Simulation summary

1. diffusion of the pair of substitutional Al and a vacancy on Ni sites along the (110) twin boundary in MnP-type NiSi: r²SCAN (remark: not checked against measurements) segregation energy from the same defect in bulk NiSi (negative if bound) -1.04 eV